According to r²SCAN, Rh3InSnSe2 [R-3m] has a density of 8.85 g/cm³, an energy above competing phases of 27 meV/atom, a cohesive energy of 4.36 eV/atom and a states at Fermi level of 0.20 per eV per atom. At the r²SCAN level, CdKP₃Zn₃ [R3m] shows a density of 4.32 g/cm³, an energy above competing phases of 52 meV/atom and a cohesive energy of 2.39 eV/atom. According to r²SCAN, YPdCu4 [F-43m] has a density of 8.65 g/cm³, an energy above competing phases of -18 meV/atom, a cohesive energy of 4.32 eV/atom and a states at Fermi level of 0.65 per eV per atom. At the rev-vdW-DF2 level, KAs4O6I [P6/mmm] shows a density of 4.17 g/cm³ and an energy above competing phases of -42 meV/atom.